Simulation summary

We ran r²SCAN on orthorhombic BaLaCuS2Se (#63) (-1.5% biaxial strain parallel to (100)) and found that its volume is 26 Å³ per atom.